- product complex for SiCl$_3$(CH$_2$CH$_2$CH$_3$) + Si(OCH$_3$)(OSiH$_3$)$_3$ → SiCl$_2$(OCH$_3$)(CH$_2$CH$_2$CH$_3$) + SiCl(OSiH$_3$)$_3$ in the gas phase, singlet; second reactant: a molecular model of a methoxy group; surface modeled: silica: ωB97X-D3(BJ) length of the Si–Cl bond that is cleaved in the reaction 4.48 angstrom, bond order (Mayer) of the Si–Cl bond broken on going from reactants to products 0.00, length of the Si–O bond that is cleaved in the reaction 3.38 angstrom, bond order (Mayer) of the Si–O bond broken on going from reactants to products 0.00, r(Si–O) for the bond made in the reaction 1.63 angstrom, Mayer bond order of the Si–O bond formed in the reaction 1.16